Simulation summary

a shorted capacitor of wurtzite AlN (0001) between TiN(110) electrodes, 8 cation planes thick, rock-salt TiN strained to fit the film, abrupt single-domain model | HSE06 band edges on the r²SCAN+rVV10 line-up (remark: this method missed its lab check; the electrode is strained by up to 6.0%) | electron barrier height for polarization directed away from the interface 3.64 eV | n-type Schottky barrier with polarisation pointing towards the interface 2.18 eV | φ<sub>Bp</sub> at the interface where P points from the electrode into the film 1.99 eV | hole barrier height for polarization directed toward the interface 3.45 eV
Li2Ga [Cmcm], r2SCAN structure, axes c < a < b | GGA-PBEsol | ballistic conductance per unit area across the (001) plane 0.576 ×10¹⁵ S/m² | ballistic conductance per unit area across the (100) plane 0.468 ×10¹⁵ S/m² | ballistic conductance per unit area across the (010) plane 0.370 ×10¹⁵ S/m² | ballistic conductance per unit area across the (110) plane 0.464 ×10¹⁵ S/m² | ballistic conductance per unit area across the (101) plane 0.513 ×10¹⁵ S/m² | ballistic conductance per unit area across the (011) plane 0.581 ×10¹⁵ S/m²
an isolated pair of neutral Cl and Nb atoms, lowest electronic state found, relative to the separate atoms | scalar-relativistic ωB97M-V (remark: not checked against measurements) | interaction energy at a separation of 1.2 Å 49.53 eV | interaction energy at a separation of 1.3 Å 30.96 eV | interaction energy at a separation of 1.4 Å 18.77 eV | interaction energy at a separation of 1.5 Å 10.61 eV | interaction energy at a separation of 1.6 Å 5.116 eV | interaction energy at a separation of 1.8 Å -0.938 eV
amorphous oxide with a metal composition of In:Ga:Zn = 2:1:1, In atom (bonded to 6 O; 2.77 Å from the defect) at an O vacancy holding two H (charge +2; as one H on metal and a hydroxyl; the missing O was bonded to 1 In, 1 Ga and 1 Zn; nearest metals Ga at 1.8 Å, Zn at 2.1 Å, In at 2.1 Å, Ga at 3.0 Å and Zn at 3.6 Å) | LAK on r²SCAN geometries (remark: such values missed their lab check, which had only other elements; a learned potential made the glass; includes a lasting rearrangement of the glass; the sign means little, as η is near 1) | indium-115 quadrupolar coupling C_Q -146 MHz
gallium nitride, Ga vacancy, charge -1, spin 1, about Cs symmetry, nucleus: Ga with 4 N at 1.92 to 1.95 Å, 1.93 Å from the atom with the most spin, mean of 2 alike | r²SCAN on HSE06 geometries (remark: the sign means little, as η is near 1) | ⁶⁹Ga nuclear quadrupole coupling eQV_zz/h -9.90 MHz
pristine anatase TiO<sub>2</sub>(101), Cl atom (in Cl3MoO; bonded to Mo; Cl-Mo 2.29 Å) of reacted MoOCl4 (split into Cl3MoO (on O and Ti) and Cl (on Ti)), coverage 0.86 per nm² | PBEsol ΔSCF on r²SCAN+rVV10 geometries (remark: its lab check passed, but had no case like this; other products may be lower) | BE(Cl 2p3/2) relative to E<sub>vac</sub> of the surface prior to adsorption (single-line experimental calibration) 204.15 eV
a-Al<sub>2</sub>O<sub>3</sub> (7.2 OH/nm²), H2O adsorbed on a full inhibitor layer of aniline (bound by aniline + OH* → C6H6N* + H2O; 4.5 per nm²), 1.11 nm² cell | transition-state theory on r²SCAN+rVV10 (remark: this method missed its lab check on layers' densities and losses; one patch of a glass that a learned potential made; the slab has a lower form) | molecular desorption activation energy from the local Arrhenius slope at 250 °C 0.90 eV | log10(ν<sub>des</sub> / s⁻¹) for desorption of the intact molecule at 250 °C 16.9 | log10 k<sub>des</sub> (k<sub>des</sub> in s⁻¹) for desorption of the intact molecule at 150 °C 6.1 | log10 k<sub>des</sub> (k<sub>des</sub> in s⁻¹) for desorption of the intact molecule at 250 °C 8.2 | log10 k<sub>des</sub> (k<sub>des</sub> in s⁻¹) for desorption of the intact molecule at 350 °C 9.6 | log10 k<sub>des</sub> (k<sub>des</sub> in s⁻¹) for desorption of the intact molecule at 450 °C 10.6
Cu2O(100) with 5.6 bridging OH per nm² (a model of copper's native oxide), reaction [C4H9O3P]H* + HfCl4 → [C4H9O3P]HfCl3* + HCl at a full inhibitor layer of butylphosphonic acid (bound by BuPO3H2 + OH* → PC4H10O3* + H2O; 5.6 per nm²), less one molecule per cell,, 1.43 nm² cell | HSE06-D3(BJ)//r²SCAN+rVV10 (remark: not checked against measurements; from a constrained structure, not a true saddle; the reference layer relaxed to a lower form) | apparent barrier (transition state vs. separated reactants) 1.02 eV | activation barrier relative to the adsorbed state 1.62 eV
amorphous InGaZnO4, 12 O atoms (those within 4 Å of the defect) at an O vacancy (charge 0; the missing O was bonded to 1 In and 3 Zn; nearest metals Zn at 1.7 Å, Zn at 1.9 Å, In at 2.0 Å, Zn at 2.5 Å and Ga at 3.5 Å) | r²SCAN (remark: not checked against measurements; a learned potential made the glass; it may ionize in a larger cell) | average initial-state O 1s core-level binding energy shift relative to the same atoms in the defect-free structure 0.04 eV
zinc-doped TiO<sub>2</sub> anatase with interstitial hydrogen (1 Zn in place of Ti and 2 H_int in 8 formula units), lowest arrangement found, stress-free, space group P1, the ideal anatase cell's axes a ≤ b | LDA (remark: not checked against measurements; includes local shifts around the defects) | mean polar displacement Δ_Ti along a 0.024 Å | average b-axis polar displacement of titanium atoms 0.006 Å | mean Ti polar displacement along the c axis 0.001 Å | polarization estimated from nominal ionic charges 3.4 μC/cm2
β-Si<sub>3</sub>N<sub>4</sub>(0001) with mixed OH/NH termination (6.0 and 6.0 groups per nm², respectively), reaction O-H* + Hf(NMe2)4 → O-Hf(NMe2)3* + HNMe2 (Hf(NMe2)4 = tetrakis(dimethylamido)hafnium) at a full inhibitor layer of (dimethylamino)trimethylsilane (bound by SiMe3(NMe2) + H* → SiC3H9* + C2H7N; 2.0 per nm²), less one molecule per cell,, 1.50 nm² cell | rev-vdW-DF2//r²SCAN+rVV10 (remark: not checked against measurements; the slab has a lower form) | ΔE, separated reactants → adsorbed products -2.14 eV | E(separated products) − E(separated reactants) -1.77 eV
hydroxylated rutile SnO2(110), with 4.7 terminal OH and 4.7 bridging OH per nm², Cl atom (in ClMoO2; bonded to Mo) of the adsorbed product of the step O-H* + MoO2Cl2 → O-MoO2Cl* + HCl, coverage 0.78 per nm² | PBEsol ΔSCF on r²SCAN+rVV10 geometries (remark: not checked against measurements; the product may have lower forms) | ΔBE(Cl 2p3/2) vs. Cl bonded to Mo in MoO<sub>2</sub>Cl<sub>2</sub>(g) -2.36 eV
amorphous oxide with a metal composition of In:Ga:Zn = 4:2:3, O atom (bonded to 2 In and 2 Zn; 3.76 Å from the defect) at an O vacancy holding two H (charge +2; as one H on metal and a hydroxyl; the missing O was bonded to 3 In and 1 Zn; nearest metals In at 2.0 Å, Zn at 2.1 Å, In at 2.3 Å, In at 2.7 Å and Ga at 3.1 Å) | r²SCAN (remark: not checked against measurements; a learned potential made the glass; without the cell's charged background, about 0.2 eV higher per unit of positive charge; with the core hole its sign may differ) | initial-state O 1s core-level binding energy shift relative to the O average in the defect-free film 0.27 eV | initial-state O 1s core-level binding energy shift relative to the same atom in the defect-free structure 0.16 eV
gaseous BCl3(NCMe)⁺, doublet, cation of: (acetonitrile)trichloroboron | ωB97X-D3(BJ) | maximum bond angle θ(Cl-B-N) 113 °
wurtzite AlN [P63mc], interstitial Ni, neutral, 1e20 defects/cm³, averaged over directions | r²SCAN + T-matrix and Boltzmann transport (remark: this method missed its lab check) | lattice thermal conductivity at 300 K with a boundary scattering length of 20 nm 28.3 W m-1 K-1 | lattice thermal conductivity at 300 K with a boundary scattering length of 100 nm 58.1 W m-1 K-1 | lattice thermal conductivity at 300 K with a boundary scattering length of 1000 nm 95.1 W m-1 K-1
clean (110) surface of RuAl, surface Al atom (bonded to 6 Ru and 2 Al, and to N and Si of the adsorbate; 0.2 Å above the adsorbate-free surface's top heavy atom) beside reacted SiH2(NMe2)2 (split into C4H12N2Si (on Al and Ru) and 2 × H (on Ru)), coverage 1.00 per nm² | r²SCAN on r²SCAN+rVV10 geometries (remark: other products may be lower) | Bader atomic charge q(Al) in the electronic ground state 1.92 e | Bader charge of Al with the core hole (hole charge included) 0.61 e